Relaxed structures from a DFT study of interstitial Cu at the perfect screw dislocation in ZnSe (F-43m)

They can include metastable forms and reference structures, such as a clean host or a free molecule. Learned potentials proposed many of the starting structures, and made any amorphous part.

The defect in the dipole's cell (CuSe288Zn288), relaxed in r2SCAN:
577
Lattice="21.2817 -19.6264 2.0022 20.5827 19.6264 -2.0039 0 0 16.0278" pbc="T T T"
Zn 30.055 10.256 -0.936
Se 13.795 9.332 -0.827
Se 27.723 9.48 -0.737
Zn 16.115 10.136 -0.666
Se 16.12 12.586 -0.672
Se 25.411 6.191 -0.551
Se 20.765 9.385 -0.576
Zn 23.068 10.237 -0.594
Zn 18.423 13.433 -0.551
Zn 25.382 13.531 -0.621
Se 18.462 6.078 -0.54
Zn 20.76 6.934 -0.503
Se 23.073 12.689 -0.548
Zn 18.478 3.627 -0.356
Se 18.409 15.884 -0.414
Zn 20.702 16.742 -0.367
Se 20.616 19.189 -0.088
Se 20.954 -0.439 0.044
Zn 16.344 0.34 0.05
Zn 23.223 0.434 0.028
Se 27.79 -0.385 0.076
Se 14.084 -0.514 0.158
Zn 21.039 -2.886 0.317
Se 5.658 2.924 0.314
Se 25.716 -3.645 0.408
Zn 14.111 -2.932 0.542
Zn 28.04 -2.866 0.506
Zn 35.895 3.572 0.51
Zn 7.929 3.8 0.583
Se 7.962 6.228 0.711
Se 30.409 -6.933 0.789
Zn 33.09 0.436 0.833
Se 33.507 2.856 0.834
Zn 11.807 -6.161 0.921
Se 11.804 -3.725 0.945
Se 10.299 9.393 0.943
Zn 32.748 -6.189 1.044
Se 32.76 -3.732 1.003
Zn 31.222 7.005 0.98
Se 31.221 9.445 1.048
Zn 10.311 6.935 1.05
Zn 12.63 10.162 1.148
Se 9.469 -6.92 1.174
Se 12.675 2.722 1.309
Se 14.968 6.04 1.329
Se 28.884 6.256 1.26
Se 17.288 9.322 1.344
Zn 26.552 10.288 1.287
Zn 14.951 13.407 1.313
Zn 35.071 -2.926 1.393
Zn 7.111 -2.846 1.432
Zn 28.823 3.838 1.369
Zn 17.28 6.869 1.442
Se 24.244 9.443 1.403
Zn 19.59 10.177 1.423
Se 19.597 12.63 1.446
Se 26.56 12.737 1.36
Se 4.784 -3.64 1.54
Zn 14.977 3.574 1.514
Se 21.939 6.136 1.51
Zn 24.234 6.995 1.454
Zn 21.899 13.482 1.467
Se 26.577 2.928 1.631
Se 21.883 15.935 1.611
Se 19.668 2.823 1.679
Zn 21.952 3.689 1.685
Se 6.898 -0.372 1.815
Se 35.058 -0.51 1.878
Zn 2.307 0.437 1.915
Zn 37.318 0.377 1.92
Zn 19.786 0.384 2.02
Se 17.515 -0.479 2.075
Se 24.397 -0.397 2.062
Zn 12.789 0.286 2.066
Zn 26.642 0.509 2.054
Zn 9.003 0.637 2.241
Se 20.016 -16.801 2.293
Zn 22.308 -15.936 2.272
Se 22.222 -3.69 2.341
Zn 4.484 3.745 2.33
Zn 17.573 -2.922 2.361
Zn 24.521 -2.848 2.38
Se 37.12 2.788 2.442
Se 22.285 -13.487 2.45
Zn 17.619 -12.742 2.529
Zn 24.587 -12.636 2.506
Zn 19.933 -9.442 2.538
Se 19.936 -6.988 2.51
Zn 22.239 -6.144 2.492
Se 15.282 -3.762 2.537
Se 17.624 -10.287 2.616
Se 24.593 -10.184 2.56
Se 26.915 -6.893 2.603
Zn 15.292 -6.202 2.642
Se 29.258 -3.619 2.574
Se 9.14 3.01 2.61
Se 15.301 -13.585 2.662
Zn 26.905 -9.35 2.681
Zn 12.979 -9.436 2.831
Zn 29.243 -6.097 2.756
Se 12.974 -6.992 2.896
Se 31.786 -0.436 2.879
Zn 32.431 3.751 2.9
Se 32.396 6.179 2.946
Zn 31.607 -2.902 2.975
Zn 10.655 -2.845 2.977
Se 33.911 -7.01 3.076
Se 11.476 6.084 3.1
Zn 30.051 10.267 3.087
Zn 8.305 -6.08 3.216
Se 10.782 -0.445 3.234
Zn 11.522 3.624 3.217
Se 13.794 9.33 3.177
Se 30.052 3.068 3.348
Zn 13.805 6.874 3.299
Zn 27.702 7.05 3.284
Se 27.72 9.487 3.276
Zn 16.118 10.121 3.329
Se 16.131 12.567 3.305
Se 36.227 -3.772 3.403
Se 8.311 -3.62 3.381
Se 20.764 9.386 3.431
Zn 23.067 10.238 3.413
Zn 18.427 13.432 3.448
Zn 25.381 13.531 3.387
Se 18.461 6.079 3.467
Se 25.407 6.193 3.458
Zn 20.76 6.934 3.503
Se 23.072 12.69 3.46
Zn 38.52 -2.924 3.597
Zn 3.6 -2.844 3.576
Zn 29.899 0.715 3.645
Se 16.186 2.773 3.57
Zn 25.399 3.754 3.625
Se 18.421 15.883 3.577
Zn 20.713 16.741 3.633
Se 23.128 2.874 3.709
Zn 18.478 3.628 3.65
Se 38.456 -0.479 3.9
Se 3.479 -0.393 3.879
Zn 40.732 0.388 3.943
Zn 5.733 0.504 3.868
Se 20.639 19.19 3.9
Se 20.954 -0.438 4.049
Zn 33.857 0.307 4.018
Zn 23.222 0.435 4.032
Se 27.843 -0.369 4.098
Zn 16.345 0.34 4.056
Se 14.084 -0.513 4.165
Se 23.483 -16.75 4.254
Zn 18.84 -15.981 4.331
Zn 21.041 -2.884 4.324
Se 5.66 2.924 4.321
Se 18.748 -3.732 4.374
Se 25.72 -3.639 4.416
Se 18.808 -13.533 4.509
Se 25.76 -13.438 4.51
Zn 21.113 -12.685 4.465
Se 21.111 -10.233 4.537
Se 23.421 -6.934 4.508
Zn 18.766 -6.181 4.513
Zn 14.112 -2.931 4.55
Zn 28.045 -2.856 4.524
Zn 35.91 3.6 4.509
Zn 16.466 -9.462 4.635
Zn 23.418 -9.389 4.556
Se 16.461 -7.015 4.635
Zn 25.73 -6.102 4.583
Zn 7.93 3.799 4.59
Zn 14.161 -12.715 4.703
Zn 28.065 -12.603 4.697
Se 28.074 -10.158 4.704
Se 33.606 2.739 4.742
Se 7.961 6.226 4.718
Se 14.146 -10.268 4.807
Se 30.407 -6.938 4.796
Zn 30.41 -9.398 4.913
Zn 11.808 -6.158 4.931
Se 11.805 -3.723 4.953
Se 32.744 -3.732 5.02
Zn 31.227 6.99 4.991
Se 10.295 9.388 4.95
Zn 32.744 -6.181 5.05
Zn 10.31 6.931 5.058
Se 31.223 9.432 5.059
Se 9.468 -6.912 5.188
Zn 12.626 10.156 5.153
Se 12.674 2.722 5.316
Se 14.968 6.04 5.335
Se 28.883 6.256 5.269
Zn 26.548 10.292 5.298
Zn 14.964 13.339 5.297
Zn 35.064 -2.946 5.398
Zn 7.111 -2.846 5.442
Zn 28.831 3.836 5.381
Zn 17.279 6.872 5.45
Se 17.283 9.326 5.353
Se 24.24 9.445 5.411
Zn 19.587 10.178 5.43
Se 26.558 12.74 5.37
Se 4.783 -3.639 5.55
Zn 14.976 3.574 5.521
Se 21.935 6.137 5.518
Zn 24.23 6.997 5.462
Se 19.592 12.632 5.453
Zn 21.895 13.483 5.474
Se 26.578 2.929 5.638
Se 21.878 15.937 5.622
Se 19.665 2.823 5.685
Zn 21.947 3.69 5.69
Se 6.896 -0.372 5.826
Se 35.042 -0.545 5.907
Zn 37.3 0.334 5.94
Zn 2.325 0.441 5.914
Zn 19.784 0.384 6.025
Zn 26.637 0.507 6.049
Se 17.514 -0.479 6.081
Se 24.392 -0.398 6.063
Zn 12.788 0.286 6.073
Se 20.019 -16.799 6.301
Zn 22.31 -15.936 6.28
Se 22.222 -3.689 6.348
Zn 9.001 0.636 6.253
Zn 4.485 3.746 6.338
Zn 17.572 -2.923 6.367
Zn 24.521 -2.848 6.387
Se 37.12 2.767 6.443
Se 22.286 -13.488 6.458
Zn 17.634 -12.733 6.537
Zn 24.587 -12.637 6.513
Zn 19.937 -9.437 6.546
Se 19.937 -6.985 6.518
Zn 22.241 -6.143 6.5
Se 15.281 -3.763 6.545
Se 17.63 -10.28 6.623
Se 24.591 -10.186 6.567
Se 26.907 -6.9 6.61
Se 29.243 -3.637 6.584
Se 9.14 3.01 6.618
Se 15.32 -13.568 6.668
Zn 26.902 -9.355 6.687
Zn 15.291 -6.204 6.65
Zn 12.979 -9.44 6.841
Zn 29.235 -6.106 6.761
Se 31.679 -0.465 6.798
Zn 32.457 3.641 6.839
Se 12.973 -6.996 6.905
Se 32.408 6.097 6.923
Zn 31.582 -2.878 7.002
Zn 10.655 -2.844 6.986
Se 33.906 -7.019 7.082
Se 11.476 6.083 7.108
Zn 30.053 10.258 7.095
Zn 8.303 -6.077 7.229
Se 10.782 -0.445 7.242
Zn 11.522 3.623 7.225
Se 13.793 9.327 7.184
Se 36.277 -3.855 7.346
Se 30.057 3.03 7.342
Zn 13.805 6.872 7.307
Zn 27.699 7.05 7.288
Se 27.718 9.487 7.283
Zn 16.116 10.122 7.344
Se 16.123 12.569 7.329
Se 8.31 -3.618 7.391
Se 20.76 9.387 7.439
Zn 23.064 10.239 7.421
Zn 25.377 13.533 7.395
Se 18.458 6.08 7.475
Se 25.404 6.193 7.464
Zn 20.757 6.935 7.511
Se 23.068 12.691 7.468
Zn 18.422 13.427 7.459
Zn 38.541 -2.937 7.594
Zn 3.596 -2.843 7.585
Zn 29.854 0.669 7.639
Se 16.185 2.772 7.577
Zn 25.392 3.753 7.625
Se 18.413 15.879 7.593
Zn 20.706 16.741 7.645
Se 23.122 2.873 7.713
Zn 18.475 3.629 7.658
Se 38.527 -0.49 7.877
Se 3.473 -0.392 7.892
Zn 40.783 0.393 7.932
Zn 5.728 0.504 7.879
Se 20.625 19.188 7.923
Zn 33.624 0.347 7.961
Zn 23.216 0.434 8.033
Se 20.948 -0.44 8.054
Se 27.791 -0.381 8.112
Zn 16.343 0.339 8.062
Se 14.083 -0.515 8.172
Se 23.485 -16.749 8.263
Zn 18.834 -15.992 8.341
Zn 21.037 -2.887 8.33
Se 5.659 2.924 8.329
Se 18.744 -3.736 8.381
Se 25.712 -3.646 8.425
Se 18.808 -13.54 8.518
Se 25.76 -13.438 8.518
Zn 21.112 -12.689 8.473
Se 21.11 -10.237 8.545
Se 23.418 -6.938 8.516
Zn 18.762 -6.185 8.52
Zn 28.036 -2.857 8.526
Zn 35.91 3.573 8.498
Zn 16.46 -9.47 8.642
Zn 23.416 -9.392 8.564
Se 16.458 -7.022 8.643
Zn 25.727 -6.106 8.592
Zn 14.111 -2.933 8.557
Zn 7.93 3.798 8.598
Zn 14.155 -12.734 8.706
Zn 28.064 -12.605 8.705
Se 28.072 -10.16 8.711
Se 7.961 6.226 8.726
Se 14.142 -10.284 8.814
Se 30.402 -6.946 8.802
Se 33.593 2.722 8.764
Zn 30.407 -9.404 8.921
Zn 11.807 -6.162 8.939
Se 11.804 -3.726 8.961
Se 32.741 -3.745 9.03
Zn 31.241 6.946 8.969
Se 10.296 9.387 8.958
Zn 32.735 -6.191 9.057
Zn 10.31 6.931 9.066
Se 31.227 9.399 9.055
Se 9.468 -6.919 9.196
Zn 12.628 10.153 9.161
Zn 35.101 -3.097 9.316
Se 12.674 2.721 9.324
Se 14.968 6.04 9.344
Se 28.885 6.246 9.266
Zn 26.545 10.291 9.304
Zn 14.958 13.359 9.325
Zn 28.826 3.828 9.351
Se 17.282 9.327 9.366
Se 24.238 9.445 9.418
Zn 19.586 10.178 9.439
Se 26.556 12.74 9.376
Zn 7.108 -2.845 9.45
Se 35.171 -0.681 9.518
Zn 14.977 3.573 9.529
Se 21.933 6.136 9.525
Zn 17.278 6.873 9.46
Zn 24.228 6.997 9.467
Se 19.589 12.632 9.464
Zn 21.893 13.483 9.483
Se 4.78 -3.638 9.558
Se 26.57 2.929 9.637
Se 21.874 15.936 9.631
Se 19.663 2.822 9.692
Zn 21.945 3.689 9.697
Se 6.894 -0.371 9.835
Zn 37.358 0.338 9.891
Zn 2.314 0.437 9.93
Zn 19.781 0.382 10.031
Se 17.511 -0.482 10.088
Se 24.37 -0.403 10.073
Zn 12.788 0.285 10.08
Zn 26.606 0.51 10.055
Se 20.019 -16.8 10.312
Zn 22.309 -15.933 10.29
Zn 9 0.636 10.261
Zn 4.484 3.745 10.346
Se 22.215 -3.694 10.356
Zn 17.569 -2.925 10.375
Zn 24.513 -2.853 10.392
Se 22.286 -13.486 10.467
Zn 17.625 -12.743 10.542
Zn 24.588 -12.635 10.522
Se 19.932 -6.991 10.525
Zn 22.236 -6.148 10.506
Se 37.092 2.746 10.455
Se 17.624 -10.29 10.631
Se 24.593 -10.184 10.575
Zn 19.932 -9.444 10.553
Se 26.916 -6.893 10.617
Se 15.279 -3.768 10.552
Se 29.272 -3.614 10.584
Se 9.14 3.01 10.626
Se 15.312 -13.589 10.674
Zn 26.905 -9.349 10.694
Zn 15.288 -6.209 10.657
Zn 12.975 -9.452 10.846
Zn 29.246 -6.088 10.764
Se 12.971 -7.006 10.911
Zn 32.411 3.607 10.856
Se 32.4 6.073 10.928
Zn 10.654 -2.845 10.992
Zn 31.615 -2.83 11.007
Se 31.86 -0.406 10.953
Se 33.907 -7.021 11.088
Se 11.477 6.084 11.116
Zn 30.055 10.25 11.085
Zn 8.302 -6.079 11.233
Se 10.781 -0.446 11.248
Zn 11.523 3.624 11.233
Se 13.794 9.329 11.193
Se 30.023 2.999 11.322
Zn 13.806 6.873 11.315
Zn 27.701 7.045 11.285
Se 27.72 9.483 11.284
Se 16.119 12.582 11.349
Se 36.242 -3.824 11.391
Se 8.309 -3.619 11.397
Se 20.761 9.386 11.447
Zn 16.114 10.132 11.355
Zn 23.065 10.238 11.429
Zn 25.377 13.532 11.402
Zn 29.858 0.618 11.54
Se 18.46 6.08 11.484
Se 25.405 6.193 11.468
Zn 20.758 6.934 11.519
Se 23.069 12.69 11.475
Zn 18.421 13.432 11.469
Zn 38.526 -2.943 11.606
Zn 3.593 -2.844 11.594
Se 16.186 2.772 11.585
Zn 25.389 3.754 11.626
Se 18.404 15.884 11.605
Cu 34.931 -0.617 11.75
Se 23.12 2.872 11.72
Zn 18.477 3.628 11.666
Zn 20.7 16.74 11.654
Se 38.461 -0.491 11.909
Se 3.471 -0.394 11.902
Zn 5.726 0.504 11.887
Se 20.613 19.188 11.931
Zn 23.206 0.433 12.043
Zn 40.74 0.381 11.953
Se 20.942 -0.443 12.063
Se 27.794 -0.388 12.099
Zn 16.344 0.339 12.071
Se 14.083 -0.516 12.179
Se 23.483 -16.75 12.271
Zn 21.034 -2.89 12.338
Se 5.659 2.924 12.336
Zn 18.814 -16.003 12.35
Se 18.742 -3.739 12.389
Se 25.711 -3.65 12.429
Se 18.797 -13.55 12.525
Se 25.76 -13.438 12.526
Zn 21.103 -12.695 12.481
Se 23.417 -6.941 12.522
Zn 18.759 -6.189 12.527
Zn 28.033 -2.862 12.513
Zn 35.89 3.552 12.533
Se 21.105 -10.242 12.552
Zn 16.455 -9.477 12.649
Zn 23.413 -9.396 12.571
Zn 25.726 -6.11 12.596
Zn 14.11 -2.933 12.564
Zn 7.93 3.799 12.605
Zn 14.146 -12.75 12.709
Zn 28.064 -12.604 12.712
Se 28.073 -10.158 12.718
Se 16.455 -7.028 12.65
Se 7.962 6.228 12.733
Se 14.137 -10.297 12.821
Se 30.405 -6.939 12.808
Zn 30.408 -9.4 12.927
Zn 11.806 -6.164 12.943
Se 33.499 2.828 12.89
Se 11.804 -3.728 12.966
Se 32.76 -3.749 13.027
Zn 32.981 0.426 12.975
Zn 31.235 6.962 12.96
Se 10.297 9.392 12.965
Zn 32.743 -6.201 13.065
Zn 10.311 6.934 13.072
Se 31.224 9.412 13.055
Se 9.469 -6.925 13.196
Zn 12.63 10.157 13.169
Se 12.675 2.722 13.331
Zn 28.818 3.827 13.338
Se 28.886 6.244 13.264
Zn 26.55 10.287 13.308
Zn 14.955 13.388 13.345
Zn 35.09 -3.005 13.39
Se 14.969 6.041 13.351
Se 17.283 9.33 13.373
Se 24.242 9.443 13.424
Zn 19.587 10.179 13.446
Se 26.559 12.736 13.381
Zn 7.107 -2.845 13.456
Zn 14.977 3.574 13.536
Se 21.937 6.135 13.532
Zn 17.279 6.875 13.466
Zn 24.232 6.995 13.475
Se 19.591 12.633 13.471
Zn 21.894 13.483 13.49
Se 4.78 -3.639 13.565
Se 26.568 2.927 13.64
Se 21.874 15.936 13.637
Se 19.667 2.821 13.7
Zn 21.949 3.688 13.707
Se 6.894 -0.372 13.841
Zn 2.305 0.436 13.936
Se 35.063 -0.617 13.997
Zn 37.308 0.338 13.951
Zn 19.784 0.382 14.043
Zn 26.61 0.508 14.048
Se 17.513 -0.481 14.097
Se 24.374 -0.404 14.076
Zn 12.788 0.286 14.087
Se 20.008 -16.807 14.318
Zn 22.302 -15.939 14.295
Zn 8.999 0.636 14.268
Se 22.217 -3.695 14.362
Zn 17.57 -2.925 14.382
Zn 24.516 -2.854 14.398
Zn 4.483 3.745 14.351
Se 22.281 -13.491 14.473
Zn 17.613 -12.752 14.548
Zn 24.584 -12.638 14.528
Se 19.932 -6.993 14.532
Zn 22.236 -6.149 14.513
Se 37.097 2.756 14.472
Se 17.62 -10.296 14.637
Se 24.591 -10.186 14.581
Zn 19.928 -9.448 14.559
Se 26.914 -6.895 14.624
Se 15.279 -3.766 14.558
Se 29.257 -3.62 14.588
Se 9.14 3.01 14.632
Se 15.296 -13.604 14.683
Zn 26.903 -9.352 14.701
Zn 15.288 -6.208 14.663
Zn 12.975 -9.448 14.849
Zn 29.243 -6.099 14.773
Se 12.971 -7.003 14.916
Zn 32.385 3.756 14.914
Zn 31.607 -2.924 14.991
Zn 10.655 -2.845 14.997
Se 31.77 -0.429 14.993
Se 32.384 6.181 14.963
Se 33.912 -7.017 15.098
Se 11.477 6.085 15.122
Zn 8.304 -6.082 15.235
Zn 11.523 3.625 15.239
Se 10.781 -0.446 15.254
Se 30.013 3.066 15.344
Zn 13.806 6.875 15.322
Zn 27.708 7.041 15.293
Se 36.233 -3.795 15.436
Se 8.311 -3.622 15.401
Zn 29.793 0.716 15.547
Zn 38.522 -2.936 15.625
Zn 3.593 -2.844 15.6
Se 16.187 2.772 15.592
Zn 25.4 3.752 15.64
Se 23.129 2.872 15.73
Se 38.467 -0.488 15.93
Se 3.468 -0.394 15.907
Zn 5.723 0.504 15.893
Zn 40.74 0.385 15.967
Se 23.482 -16.751 16.274
Zn 18.819 -15.997 16.356
Se 18.746 -3.735 16.395
Se 18.796 -13.546 16.531
Se 25.76 -13.438 16.531
Zn 21.104 -12.693 16.487
Se 23.418 -6.939 16.528
Zn 18.763 -6.184 16.533
Se 21.106 -10.24 16.558
Zn 23.413 -9.394 16.577
Zn 25.728 -6.107 16.604
Zn 14.154 -12.725 16.72
Zn 28.065 -12.602 16.718
Se 28.075 -10.155 16.725
Zn 16.461 -9.467 16.655
Se 16.459 -7.02 16.656
Se 14.143 -10.276 16.827
Zn 30.411 -9.396 16.935
